Simulation summary

According to r²SCAN-D4/SMD//B3LYP-D4, the aqueous Ga(OH)₂(H₂O)-NHGa(OH)₂(H₂O) + HF reaction (Ga–N cleavage, GaN cluster model) (3 extra explicit H2O, [etchant] = 1 M, incoming ligand coordinates to the metal first) (remark: this method missed its lab check; includes the metal's uptake of water; the metal may hold too few waters; forms with a further bridge, which can be much lower, were left out) has a Gibbs energy of the first transition state relative to the separated reactants (Ga-F forms, 25 °C) of -11.2 kJ/mol. At the ωB97M-V/C-PCM//B3LYP-D4 level, the oxidation of the Si–H bond in the SiGe cluster model Si(GeH₃)(SiH₃)₂–H by H₂O₂ in aqueous solution (reactants plus 3 explicit H2O, etchant conc. 1 M, multistep oxidative route) (remark: this method missed its lab check; in ωB97M-V/SMD it lies below a neighboring minimum, so is no barrier from that side) shows a Gibbs energy of the first transition state relative to the separated reactants (Si-O forms and 2 H transfers, 25 °C) of 108.6 kJ/mol. At the PBE0-D3(BJ)/SMD//B3LYP-D4 level, Ge–H bond cleavage in GeH₃-H by NH₂O⁻ in aqueous solution (3 additional explicit water molecules, 1 M etchant, direct pathway without adduct formation) (remark: this method missed its lab check; no saddle was found, so a constrained structure stands in for it) shows a Gibbs energy of the first transition state relative to the separated reactants (Ge-O forms and Ge-H breaks, 25 °C) of 123.4 kJ/mol. At the PBE0-D3(BJ)/SMD//B3LYP-D4 level, the aqueous reaction of H₃PO₄ with the In-silicate model cluster [In(OH)₃-OSi(OH)₃]⁻ to break the In-O bond (3 extra explicit H2O, [etchant] = 1 M, incoming ligand coordinates to the metal first) (remark: this method missed its lab check; includes the metal's uptake of water; the metal may hold too few waters; forms with a further bridge, which can be much lower, were left out) shows a Gibbs energy of the first transition state relative to the separated reactants (In-O forms and In-O breaks, 25 °C) of -33.2 kJ/mol and a Gibbs energy of the product complex relative to the separated reactants (25 °C) of -58.6 kJ/mol. At the LC-ωPBE-D3(BJ)/SMD//B3LYP-D4 level, Si–O bond cleavage in Si(OH)₂F-OH via acid hydrolysis with H₃O⁺ in water (explicit solvation by 3 further H2O, 1 mol dm⁻³ etchant, by an associative mechanism) (remark: this method missed its lab check; in ωB97M-V/SMD it lies below a neighboring minimum, so is no barrier from that side; probably too high, as the hydronium must stay beside the bond) shows a Gibbs energy of the first transition state relative to the separated reactants (Si-O forms, 25 °C) of 66.1 kJ/mol, a Gibbs energy of the second transition state relative to the separated reactants (H transfer, 25 °C) of 58.7 kJ/mol and a Gibbs energy of the third transition state relative to the separated reactants (H transfer, 25 °C) of 59.7 kJ/mol. At the ωB97M-V/C-PCM//B3LYP-D4 level, the Si-O bond-breaking step in wet etching of SiGe (modeled by the SiH₂(GeH₃)-OH cluster) by liquid water (pure water, 3 explicit water molecules added, via the associative pathway) (remark: this method missed its lab check; in ωB97M-V/SMD it lies below a neighboring minimum, so is no barrier from that side) shows a Gibbs energy of the first transition state relative to the separated reactants (Si-O forms and 2 H transfers, 25 °C) of 97.3 kJ/mol and a Gibbs energy of the second transition state relative to the separated reactants (Si-O breaks and 2 H transfers, 25 °C) of 96.5 kJ/mol. According to ωB97M-V/C-PCM//B3LYP-D4, HF-assisted peracetic acid oxidation of the Si–H bond in Si(SiH₃)₂(OH)-H in water (Si cluster model) (3 additional explicit water molecules, 1 M preassociated etchant, stepwise oxidation) (remark: this method missed its lab check; in ωB97M-V/SMD it lies below a neighboring minimum, so is no barrier from that side) has a Gibbs energy of the first transition state relative to the separated reactants (Si-O forms and H transfer, 25 °C) of 61.9 kJ/mol. At the ωB97M-V/SMD//B3LYP-D4 level, the aqueous cleavage of the Si-O bond of Si(OH)2F-OSiH3 (a cluster model of SiO2) by H3PO4 with H3O⁺ (3 further explicit waters, etchant at 1 mol/L, its parts already together, associative path) (remark: this method missed its lab check) shows a Gibbs energy of the first transition state relative to the separated reactants (Si-O forms, 25 °C) of 47.6 kJ/mol, a Gibbs energy of the first intermediate relative to the separated reactants (adduct, 25 °C) of 31.4 kJ/mol, a Gibbs energy of the second intermediate relative to the separated reactants (adduct, 25 °C) of 73.3 kJ/mol and a Gibbs energy of the product complex relative to the separated reactants (25 °C) of 38.5 kJ/mol. At the LC-ωPBE-D3(BJ)/SMD//B3LYP-D4 level, HF₂⁻-mediated Si–O bond scission in the SiO₂ model cluster SiF₃-OSi(OH)₃ in water (explicit solvation by 4 further H2O, 1 mol dm⁻³ etchant, by an associative mechanism) (remark: this method missed its lab check; in ωB97M-V/SMD it lies below a neighboring minimum, so is no barrier from that side) shows a Gibbs energy of the first transition state relative to the separated reactants (Si-F forms and H transfer, 25 °C) of 9.4 kJ/mol and a Gibbs energy of the third transition state relative to the separated reactants (H transfer, 25 °C) of -37.2 kJ/mol. According to ωB97M-V/SMD//B3LYP-D4, the aqueous oxidation of the Si-H bond of SiF3-H by H2O2 with HCl (3 further explicit waters, etchant at 1 mol/L, its parts already together, multistep oxidation) (remark: this method missed its lab check; in ωB97M-V/SMD it lies below a neighboring minimum, so is no barrier from that side) has a Gibbs energy of the first transition state relative to the separated reactants (Si-O forms and H transfer, 25 °C) of 39.5 kJ/mol. At the PBE0-D3(BJ)/SMD//B3LYP-D4 level, the aqueous cleavage of the Ta-O bond of TaO(OH)2-OTaO(OH)2 (a cluster model of Ta2O5) by HF2⁻ with NH4⁺ (3 further explicit waters, etchant at 1 mol/L, its parts already together, a path on which the metal first binds the new group) (remark: this method missed its lab check; in ωB97M-V/SMD it lies below a neighboring minimum, so is no barrier from that side; includes the metal's uptake of water; the metal may hold too few waters; forms with a further bridge, which can be much lower, were left out) shows a Gibbs energy of the first transition state relative to the separated reactants (Ta-F forms and H transfer, 25 °C) of -52.7 kJ/mol. At the ωB97M-V/SMD//B3LYP-D4 level, H₃PO₄-induced Si–O scission of SiF₃-OSi(NH₂)₃ (SiON cluster model) in water (explicit solvation by 3 further H2O, 1 mol dm⁻³ etchant, by an associative mechanism) (remark: this method missed its lab check; no saddle was found, so a constrained structure stands in for it) shows a Gibbs energy of the first transition state relative to the separated reactants (Si-O forms, 25 °C) of 5.4 kJ/mol. At the PBE0-D3(BJ)/SMD//B3LYP-D4 level, the peracetic-acid-mediated oxidation of the Si-C linkage of Si(OH)₂F-CH₃ (cluster model of low-k OSG) in water (reactants plus 3 explicit H2O, etchant conc. 1 M, multistep oxidative route) (remark: this method missed its lab check; in ωB97M-V/SMD it lies below a neighboring minimum, so is no barrier from that side) shows a Gibbs energy of the first transition state relative to the separated reactants (Si-O forms and H transfer, 25 °C) of 62.1 kJ/mol. At the LC-ωPBE-D3(BJ)/SMD//B3LYP-D4 level, Si–Si oxidation by ClO⁻(aq) in silicon modeled as the SiHF₂-SiH₃ cluster (reactants plus 3 explicit H2O, etchant conc. 1 M, multistep oxidative route) (remark: this method missed its lab check; the vibrations don't confirm a saddle) shows a Gibbs energy of the first transition state relative to the separated reactants (Si-O forms, 25 °C) of 33.4 kJ/mol. According to PBE0-D3(BJ)/SMD//B3LYP-D4, the cleavage by aqueous HF of the Ge–N bond in a GeF₃-NH₂ cluster modeling the oxidized surface of germanium nitride (explicit solvation by 3 further H2O, 1 mol dm⁻³ etchant, by an associative mechanism) (remark: this method missed its lab check; no saddle was found, so a constrained structure stands in for it) has a Gibbs energy of the first transition state relative to the separated reactants (Ge-F forms and 2 H transfers, 25 °C) of 28.5 kJ/mol. At the ωB97M-V/C-PCM//B3LYP-D4 level, Si–Si oxidation by HO₂⁻(aq) in silicon modeled as the Si(SiH₃)(OH)₂-SiH₃ cluster (+1 explicit H2O, [etchant] = 1 M, multi-step oxidation mechanism) (remark: this method missed its lab check; no saddle was found, so a constrained structure stands in for it; with so few waters the separated reactants lie too high, so the etchant seems too reactive) shows a Gibbs energy of the first transition state relative to the separated reactants (Si-O forms, 25 °C) of -1.6 kJ/mol. At the ωB97M-V/SMD//B3LYP-D4 level, the aqueous cleavage of the Si-H bond of SiH2(OH)-H by water (3 further explicit waters, in pure water, associative path) (remark: this method missed its lab check; in ωB97M-V/SMD it lies below a neighboring minimum, so is no barrier from that side) shows a Gibbs energy of the first transition state relative to the separated reactants (Si-O forms and 2 H transfers, 25 °C) of 93.9 kJ/mol. According to ωB97M-V/SMD//B3LYP-D4, the aqueous cleavage of the Sn-O bond of Sn(CH3)(OH)2-OSn(OH)2CH3 (a cluster model of a tin-oxo resist) by two HF (with 3 extra waters treated explicitly, 1 mol L⁻¹ preassembled etchant, metal first coordinates the incoming group) (remark: this method missed its lab check; includes the metal's uptake of water; the metal may hold too few waters; forms with a further bridge, which can be much lower, were left out) has a Gibbs energy of the first transition state relative to the separated reactants (Sn-F forms and H transfer, 25 °C) of -23.5 kJ/mol, a Gibbs energy of the first intermediate relative to the separated reactants (with the bond whole and a new group other than water on the metal, 25 °C) of -62.6 kJ/mol, a Gibbs energy of the second transition state relative to the separated reactants (Sn-F forms and H transfer, 25 °C) of -49.2 kJ/mol, a Gibbs energy of the second intermediate relative to the separated reactants (with the bond whole and a new group other than water on the metal, 25 °C) of -88.8 kJ/mol and a Gibbs energy of the third transition state relative to the separated reactants (Sn-O breaks, 25 °C) of -52.8 kJ/mol. At the ωB97M-V/C-PCM//B3LYP-D4 level, the aqueous cleavage of the Ge-Ge bond of GeH3-GeH3 (a cluster model of germanium) by NH2O⁻ (3 additional explicit water molecules, 1 M etchant, direct pathway without adduct formation) (remark: this method missed its lab check; the vibrations don't confirm a saddle) shows a Gibbs energy of the first transition state relative to the separated reactants (Ge-O forms and Ge-Ge breaks, 25 °C) of 80.8 kJ/mol. At the DLPNO-CCSD(T)/CBS//B3LYP-D4 plus ωB97M-V/SMD solvation level, the wet-etch step in which aqueous F⁻ breaks the Ge-O bond of the SiGe cluster model GeH₂(SiH₃)-OH (explicit solvation by 3 further H2O, 1 mol dm⁻³ etchant, by an associative mechanism) (remark: this method missed its lab check; no saddle was found, so a constrained structure stands in for it) shows a Gibbs energy of the first transition state relative to the separated reactants (Ge-F forms, 25 °C) of 71.4 kJ/mol and a Gibbs energy of the second transition state relative to the separated reactants (Ge-O breaks and H transfer, 25 °C) of 92.8 kJ/mol. According to LC-ωPBE-D3(BJ)/SMD//B3LYP-D4, Si–Si scission by aqueous HF/H₃O⁺ in SiH₂F-SiH₃ (Si cluster model) (3 more waters included explicitly, 1 mol dm⁻³ etchant with its components already associated, proceeds associatively) (remark: this method missed its lab check; in ωB97M-V/SMD it lies below a neighboring minimum, so is no barrier from that side) has a Gibbs energy of the first transition state relative to the separated reactants (Si-F forms and H transfer, 25 °C) of 43.0 kJ/mol. At the LC-ωPBE-D3(BJ)/SMD//B3LYP-D4 level, OH⁻ attack on the Ge-Ge bond of Ge(OGeH₃)(GeH₃)₂-GeH₃ in aqueous solution (cluster model of native-oxide-covered germanium) (3 additional explicit water molecules, 1 M etchant, direct pathway without adduct formation) (remark: this method missed its lab check; no saddle was found, so a constrained structure stands in for it) shows a Gibbs energy of the first transition state relative to the separated reactants (Ge-O forms and Ge-Ge breaks, 25 °C) of 89.8 kJ/mol. According to r²SCAN-D4/SMD//B3LYP-D4, the reaction Ti(OH)₃-OTi(OH)₃ + HO₂⁻ (aq, Ti-O cleavage, anion O-O bond kept, TiO₂ cluster model) (3 extra explicit H2O, [etchant] = 1 M, incoming ligand coordinates to the metal first) (remark: this method missed its lab check; includes the metal's uptake of water; the metal may hold too few waters; forms with a further bridge, which can be much lower, were left out) has a Gibbs energy of the first transition state relative to the separated reactants (Ti-O forms, 25 °C) of -34.1 kJ/mol and a Gibbs energy of the first intermediate relative to the separated reactants (with the bond whole and a new group other than water on the metal, 25 °C) of -39.3 kJ/mol. According to ωB97M-V/C-PCM//B3LYP-D4, the H₃PO₄-induced splitting of the Si–N bond in a water-solvated silicon nitride cluster (SiF₃-NHSi(OH)₃) (explicit solvation by 3 further H2O, 1 mol dm⁻³ etchant, by an associative mechanism) (remark: this method missed its lab check; the vibrations don't confirm a saddle) has a Gibbs energy of the first transition state relative to the separated reactants (Si-O forms, 25 °C) of 19.1 kJ/mol. According to ωB97M-V/SMD//B3LYP-D4, the aqueous oxidation of the Si-H bond of SiH(SiH3)F-H (a cluster model of silicon) by HO2⁻ (3 further explicit waters, etchant at 1 mol/L, multistep oxidation) (remark: this method missed its lab check; no saddle was found, so a constrained structure stands in for it) has a Gibbs energy of the first transition state relative to the separated reactants (Si-O forms, 25 °C) of 19.8 kJ/mol. According to r²SCAN-D4/SMD//B3LYP-D4, the oxidation of Si(OSiH₃)₂(OH)-CH₃ (a cluster model of low-k organosilicate glass, OSG) at the Si-C bond by H₂O₂ in the presence of F⁻ in water (3 additional explicit water molecules, 1 M preassociated etchant, stepwise oxidation) (remark: this method missed its lab check; in ωB97M-V/SMD it lies below a neighboring minimum, so is no barrier from that side) has a Gibbs energy of the first transition state relative to the separated reactants (Si-O forms and H transfer, 25 °C) of 65.1 kJ/mol. At the r²SCAN-D4/SMD//B3LYP-D4 level, the reaction of ZrF₃–OZr(OH)₃ (model compound for ZrO₂) with HF and the H₃O⁺ ion that cleaves the Zr–O linkage in water (with 3 extra waters treated explicitly, 1 mol L⁻¹ preassembled etchant, metal first coordinates the incoming group) (remark: this method missed its lab check; includes the metal's uptake of water; the metal may hold too few waters; forms with a further bridge, which can be much lower, were left out) shows a Gibbs energy of the first transition state relative to the separated reactants (Zr-F forms and H transfer, 25 °C) of -95.0 kJ/mol, a Gibbs energy of the intermediate relative to the separated reactants (with the bond whole and a new group other than water on the metal, 25 °C) of -159.2 kJ/mol and a Gibbs energy of the second transition state relative to the separated reactants (Zr-O breaks, 25 °C) of -120.5 kJ/mol. At the ωB97M-V/SMD//B3LYP-D4 level, OH⁻-mediated In–As bond scission in the InAs model cluster In(OH)₂(H₂O)-AsH₂ in water (3 additional explicit water molecules, 1 M etchant, hydrolysis) (remark: this method missed its lab check; includes the metal's uptake of water; the metal may hold too few waters) shows a Gibbs energy of the first transition state relative to the separated reactants (In-As breaks, 25 °C) of 65.0 kJ/mol. According to ωB97M-V/C-PCM//B3LYP-D4, aqueous Ge-O scission with H₂O₂ as the etching species (no O-O cleavage, Ge(OGeH₃)₂(OH)-OGeH₃ cluster for GeO₂) (explicit solvation by 3 further H2O, 1 mol dm⁻³ etchant, by an associative mechanism) (remark: this method missed its lab check; in ωB97M-V/SMD it lies below a neighboring minimum, so is no barrier from that side) has a Gibbs energy of the first transition state relative to the separated reactants (Ge-O forms and 2 H transfers, 25 °C) of 68.5 kJ/mol and a Gibbs energy of the second transition state relative to the separated reactants (H transfer, 25 °C) of 49.4 kJ/mol. According to ωB97M-V/C-PCM//B3LYP-D4, the breaking of the Si-N bond by OH⁻(aq) in SiN_x modeled as the cluster SiF₃-N(SiH₃)₂ (explicit solvation by 4 further H2O, 1 mol dm⁻³ etchant, by an associative mechanism) (remark: this method missed its lab check; no saddle was found, so a constrained structure stands in for it; in ωB97M-V/SMD it lies below a neighboring minimum, so is no barrier from that side) has a Gibbs energy of the first transition state relative to the separated reactants (Si-O forms, 25 °C) of 37.3 kJ/mol. According to PBE0-D3(BJ)/SMD//B3LYP-D4, Si–H bond cleavage in SiH(OH)₂-H by H2O in aqueous solution (pure water, 3 explicit water molecules added, via the associative pathway) (remark: this method missed its lab check; in ωB97M-V/SMD it lies below a neighboring minimum, so is no barrier from that side) has a Gibbs energy of the first transition state relative to the separated reactants (Si-O forms and H transfer, 25 °C) of 68.7 kJ/mol. At the ωB97M-V/SMD//B3LYP-D4 level, Si–H bond cleavage in the silicon cluster model SiH(SiH₃)F-H by HF₂⁻ in aqueous solution (explicit solvation by 3 further H2O, 1 mol dm⁻³ etchant, by an associative mechanism) (remark: this method missed its lab check; no saddle was found, so a constrained structure stands in for it) shows a Gibbs energy of the first transition state relative to the separated reactants (Si-F forms, 25 °C) of 28.5 kJ/mol.